Computed values

crystal  symmetry  case  theory  calculated energy band gap [eV]  measured
YbNi2Si2  I4/mmm  +1.5% equibiaxial strain in (100)  HSE12s  0.00  -
wurtzite zinc selenide  P63mc  uniaxially strained by +2% along [1-100]  HSE06  2.39  unstrained ZnSe (wurtzite, P63mc): band gap = 2.8 eV (300 K, direct)
NbWGeC3  P3m1  -  PBEsol+DMFT  0.00  -
ordered Hg0.25Zn0.75S  R3m  -  PBEsol  0.79  -